DFT results

| Compound | Symmetry | Functional | Result |
|---|---|---|---|
| Ca2Pt3AuZn4 | P-4m2 | DFT (r2SCAN) | principal EFG component V_zz at the Ca site 1.94 ×10²¹ V/m²; electric field gradient asymmetry η at the calcium nucleus 0.16; Ca NQCC (absolute value) 1.92 MHz; Ca NQR frequency ν_NQR (highest line) 0.410 MHz |
| monoclinic K3Na2LiPoO6 | #9 | DFT (r2SCAN) | principal EFG component V_zz at the Li site 0.19 ×10²¹ V/m²; electric field gradient asymmetry η at the lithium nucleus 0.75; Li NQCC (absolute value) 0.183 MHz; Li NQR frequency ν_NQR (highest line) 0.100 MHz; principal EFG component V_zz at the Po site -10.7 ×10²¹ V/m²; electric field gradient asymmetry η at the polonium nucleus 0.58 |
| monoclinic Na3LaI6 | #5 | r2SCAN+rVV10 | principal EFG component V_zz at the La site -0.92 ×10²¹ V/m²; electric field gradient asymmetry η at the lanthanum nucleus 0.43; La NQCC (absolute value) 4.58 MHz; La NQR frequency ν_NQR (highest line) 0.962 MHz |
| triclinic C3H14FInN2O6P2 | #2 | r2SCAN+rVV10 | principal EFG component V_zz at the In site 2.40 ×10²¹ V/m²; electric field gradient asymmetry η at the indium nucleus 0.97; In NQCC (absolute value) 44.8 MHz; In NQR frequency ν_NQR (highest line) 6.86 MHz; principal EFG component V_zz at the F site 5.56 ×10²¹ V/m²; electric field gradient asymmetry η at the fluorine nucleus 0.19 |
| cubic Sc3Ni20P6 | #225 | DFT (r2SCAN) | principal EFG component V_zz at the P site 0.63 ×10²¹ V/m²; electric field gradient asymmetry η at the phosphorus nucleus 0.00 |
| Ca5AuGa2 | I4/mcm | DFT (r2SCAN) | principal EFG component V_zz at the Ga site -6.54 ×10²¹ V/m²; electric field gradient asymmetry η at the gallium nucleus 0.27; Ga NQCC (absolute value) 27.0 MHz; Ga NQR frequency ν_NQR (highest line) 13.7 MHz |
| tetragonal Ag2VF6 | #136 | r2SCAN+U | principal EFG component V_zz at the Ag site -3.58 ×10²¹ V/m²; electric field gradient asymmetry η at the silver nucleus 0.99; principal EFG component V_zz at the V site 8.27 ×10²¹ V/m²; electric field gradient asymmetry η at the vanadium nucleus 0.11; V NQCC (absolute value) 10.4 MHz; V NQR frequency ν_NQR (highest line) 2.22 MHz |
| ScGa6Al | P4/mmm | DFT (r2SCAN) | principal EFG component V_zz at the Sc site 0.06 ×10²¹ V/m²; electric field gradient asymmetry η at the scandium nucleus 0.00; Sc NQCC (absolute value) 0.336 MHz; Sc NQR frequency ν_NQR (highest line) 0.072 MHz; principal EFG component V_zz at the Al site -1.27 ×10²¹ V/m²; electric field gradient asymmetry η at the aluminum nucleus 0.00 |
| Cs3NaPb2F9 | P-3m1 | DFT (r2SCAN) | principal EFG component V_zz at the Na site 0.13 ×10²¹ V/m²; electric field gradient asymmetry η at the sodium nucleus 0.00; Na NQCC (absolute value) 0.338 MHz; Na NQR frequency ν_NQR (highest line) 0.169 MHz; principal EFG component V_zz at the Pb site -2.07 ×10²¹ V/m²; electric field gradient asymmetry η at the lead nucleus 0.00 |
| tetragonal YNbFe2 | #123 | DFT (r2SCAN) | principal EFG component V_zz at the Fe site 3.05 ×10²¹ V/m²; electric field gradient asymmetry η at the iron nucleus 0.03 |
| rhombohedral KPaP2 | #166 | r2SCAN+rVV10 | principal EFG component V_zz at the P site 2.16 ×10²¹ V/m²; electric field gradient asymmetry η at the phosphorus nucleus 0.00 |
| trigonal Ba2PdBi6 | #164 | r2SCAN+rVV10 | principal EFG component V_zz at the Ba site 2.82 ×10²¹ V/m²; electric field gradient asymmetry η at the barium nucleus 0.00; Ba NQCC (absolute value) 16.1 MHz; Ba NQR frequency ν_NQR (highest line) 8.06 MHz; principal EFG component V_zz at the Pd site -1.42 ×10²¹ V/m²; electric field gradient asymmetry η at the palladium nucleus 0.00 |